DFT results

- amorphous In-Ga-Zn-O (In:Ga:Zn = 5:1:6), O atom (bonded to 2 In and 2 Zn; 3.94 Å from the defect) at interstitial H (charge +1; as a hydroxyl; nearest metals Zn at 2.6 Å, Zn at 2.6 Å, In at 2.6 Å, Zn at 2.8 Å and Zn at 2.8 Å): LAK on r2SCAN geometries (remark: such values missed their lab check; a learned potential made the glass; includes a lasting rearrangement of the glass) nuclear quadrupole coupling constant C_Q of ¹⁷O -1.87 MHz
- H-transfer step from adsorbed CHCHCHCHC to the Ir(211) surface, CHCHCHCHC* → CCHCHCHC* + H*: rev-vdW-DF2 (remark: this method missed its lab check) activation energy from the adsorbed reactant 0.38 eV